Simulation summary

crystal, symmetry, system, method, mean density of states in a window of roughly ±0.4 eV centred on E_F [states/eV per atom]
Al3 Ca2 Mg1 Pt4, No. 115, "Pb atom occupying a Mg lattice site (PbMg), 1 of 4 replaced", r2SCAN, 0.456
CrB-type ScSi, -, -, PBEsol, 0.527